[DFT (r2SCAN)] amorphous InGaZnO4, O atom (bonded to 2 In, 1 Ga and 1 Zn; 3.93 Å from the defect) at interstitial H (charge -1; as a hydroxyl; nearest metals Ga at 2.4 Å, Ga at 2.5 Å, Zn at 2.8 Å, Ga at 2.9 Å and Ga at 3.1 Å) (remark: not checked against measurements; a learned potential made the glass; metals trap two of the electrons, and in HSE06 such forms are almost never as stable as charge +1; without the cell's charged background, about 0.2 eV higher per unit of positive charge; with the core hole its sign may differ): O 1s BE shift (initial state only) vs. mean O BE of the defect-free film = 0.48 eV, initial-state O 1s core-level binding energy shift relative to the same atom in the defect-free structure = 0.08 eV